Computed values

When orthorhombic Ca6Ir2Au (#71) is calculated with DFT (r2SCAN), the Bader volume averaged over Ca sites is 17.7 Å^3, the Bader volume averaged over Ir sites is 43.7 Å^3 and the Bader volume averaged over Au sites is 50.0 Å^3. When tetragonal Cu2PdSnS4 (#121) is calculated with DFT (r2SCAN), the Bader volume averaged over Cu sites is 13.3 Å^3, the Bader volume averaged over Pd sites is 20.1 Å^3, the Bader volume averaged over Sn sites is 19.1 Å^3 and the Bader volume averaged over S sites is 23.2 Å^3. We ran DFT (r2SCAN) on monoclinic SrMnN2 (#14) and found that its Bader volume averaged over Sr sites is 17.4 Å^3, its Bader volume averaged over Mn sites is 9.4 Å^3 and its Bader volume averaged over N sites is 15.5 Å^3. When orthorhombic LiTl2NbS4 (#70) is calculated with r2SCAN+rVV10, the Bader volume averaged over Li sites is 3.6 Å^3, the Bader volume averaged over Tl sites is 31.7 Å^3, the Bader volume averaged over Nb sites is 13.8 Å^3 and the Bader volume averaged over S sites is 32.8 Å^3. When orthorhombic K2MgTe2 (#72) is calculated with r2SCAN+rVV10, the Bader volume averaged over K sites is 24.2 Å^3, the Bader volume averaged over Mg sites is 7.2 Å^3 and the Bader volume averaged over Te sites is 64.4 Å^3. We ran DFT (r2SCAN) on orthorhombic ScZr3Ir2 (#26) and found that its Bader volume averaged over Sc sites is 12.0 Å^3, its Bader volume averaged over Zr sites is 15.3 Å^3 and its Bader volume averaged over Ir sites is 32.4 Å^3. We ran DFT (r2SCAN) on hexagonal LiScGe (#189) and found that its Bader volume averaged over Li sites is 3.4 Å^3, its Bader volume averaged over Sc sites is 12.7 Å^3 and its Bader volume averaged over Ge sites is 36.2 Å^3. We ran DFT (r2SCAN) on tetragonal Ca4Pd3Au (#123) and found that its Bader volume averaged over Ca sites is 13.6 Å^3, its Bader volume averaged over Pd sites is 30.0 Å^3 and its Bader volume averaged over Au sites is 32.1 Å^3. We ran DFT (r2SCAN) on orthorhombic bismuth zinc titanate (#38) and found that its Bader volume averaged over Bi sites is 20.1 Å^3, its Bader volume averaged over Zn sites is 9.3 Å^3, its Bader volume averaged over Ti sites is 7.7 Å^3 and its Bader volume averaged over O sites is 13.6 Å^3. When orthorhombic Hf3Cu4Ge4 (#71) is calculated with DFT (r2SCAN), the Bader volume averaged over Hf sites is 14.5 Å^3, the Bader volume averaged over Cu sites is 13.0 Å^3 and the Bader volume averaged over Ge sites is 18.5 Å^3. When orthorhombic Mg2Pd8Sb (#71) is calculated with DFT (r2SCAN), the Bader volume averaged over Mg sites is 5.5 Å^3, the Bader volume averaged over Pd sites is 19.0 Å^3 and the Bader volume averaged over Sb sites is 16.3 Å^3. We ran DFT (r2SCAN) on hexagonal ordered BaMg1.5Cd0.5 (#194) and found that its Bader volume averaged over Ba sites is 33.1 Å^3, its Bader volume averaged over Mg sites is 25.3 Å^3 and its Bader volume averaged over Cd sites is 51.5 Å^3.